Computed values

Formula & Space group & Case & Functional & Remark & Result \\
\hline
melt-quenched amorphous InGaZnO4 (quench rate 3 K/ps) & - & Zn atom (bonded to 4 O; 2.44 Å from the defect) at interstitial H (charge +1; as a hydroxyl; nearest metals Zn at 2.4 Å, Zn at 2.4 Å, In at 2.6 Å, Zn at 2.7 Å and In at 2.9 Å) & LAK on r2SCAN geometries & such values missed their lab check; a learned potential made the glass & ⁶⁷Zn quadrupole coupling C_Q (eQV_zz/h) -17.0 MHz \\
attack of the F⁻ ion on Si(SiH3)3–Cl (a cluster mimicking halogen-etched silicon) with Si–Cl bond cleavage under aqueous conditions & - & 3 further explicit waters, etchant at 1 mol/L, associative path & ωB97M-V/SMD//B3LYP-D4 & this method missed its lab check; no saddle was found, so a constrained structure stands in for it & Gibbs free energy of TS2 (Si–Cl bond cleavage) relative to the separated reactants at 25 °C 22.4 kJ mol⁻¹ \\
BaZnPb & P63/mmc & r2SCAN structure & r2SCAN + spin-orbit coupling & - & a-axis ρ₀λ figure of merit in the constant-mean-free-path approximation 100 ×10⁻¹⁶ Ω m²; resistivity–mean free path product for transport along c, constant-λ approximation 191 ×10⁻¹⁶ Ω m²; product of bulk resistivity and electron mean free path ρ0λ (constant λ, conductivity averaged over directions) 119 ×10⁻¹⁶ Ω m² \\
AuBr(H2O)3²⁺ (aq) & - & square planar, singlet & ωB97M-V/SMD//B3LYP-D4 with no outer waters & - & highest occupied MO energy -11.135 eV; LUMO energy (may be a diffuse state) -3.207 eV; Gibbs energy of solvation in a continuum solvent -1053.1 kJ mol⁻¹; dipole moment about the center of mass 15.88 D \\